DFT results

cubic Pt3Hf3Sb4 (I-43d) by DFT (r2SCAN) => bulk modulus K 142 GPa